An Au-for-Ru substitution (next to 3 Pt and 9 Ru) in Ru5Pt [#189] (1 out of 30) was studied in r2SCAN meta-GGA, where its energy of substitution equals 1.59 eV. An As-for-Te substitution (site 4 of 4) in Cd5HgS2Te4 [#156] (1 out of 12) was studied in N12, where its energy of substitution equals 1.14 eV. Within AM05, a Sb-for-Se substitution in MgAgSe2O6 [#12] (1 out of 6) (remark: doubtful: it includes the strain energy of another functional's geometry) is found to have an energy of substitution of -0.23 eV. Within MACE-MPA-0 (machine-learned potential), a Rh-for-vanadium substitution in Cr3Si-type V3Ge (1 out of 24) is found to have an energy of substitution of -0.56 eV. A Pb-for-Ni substitution in ZrNi2Si2 [#139] (1 out of 10) was studied in vdW-DF-cx (remark: doubtful: it includes the strain energy of another functional's geometry), where its energy of substitution equals 4.75 eV. A Si-for-P substitution (site 2 of 3) in GaAl5P6 [#157] (1 out of 18) was studied in DFT-LDA (remark: doubtful: it includes the strain energy of another functional's geometry), where its energy of substitution equals 2.66 eV. I substituting for Se (site 2 of 2) in Pb2SeTe [P2/m] (1 in 6) was studied in r2SCAN meta-GGA, where its energy of substitution equals 0.52 eV. Within DFT (PBEsol), a Sb-for-S substitution in CrAg3S4 [#121] (1 out of 16) is found to have an energy of substitution of 1.57 eV.